Calculated properties

We ran PBEsol on Ti diffusion along the coincidence interface of Ru(0001) with Al-terminated α-Al2O3(0001) (matched at 3:1 surface cells, rotated by 30°, Al2O3 strained by -1.6% and -1.6%) (remark: the same calculation in r2SCAN missed its lab check; an idealized interface; the cell's two interfaces act on each other across the thin layer) and found that its energy of the substitutional Ti above the most stable state of Ti there is 0.00 eV, its energy of the pair of substitutional Ti and a vacancy on Ru sites above the most stable state of Ti there is 1.10 eV and its energy of the Ti interstitial or interstitialcy above the most stable state of Ti there is 3.07 eV.

We ran PBEsol on Ti diffusion along the coincidence interface of Rh(111) with Ti-terminated TiN(111) (near-coincidence 16:13 cell, rotated through 13.9°, TiN layer under -0.4% and -0.4% in-plane strain) (remark: the same calculation in r2SCAN missed its lab check; an idealized interface) and found that its energy of the substitutional Ti above the most stable state of Ti there is 0.00 eV.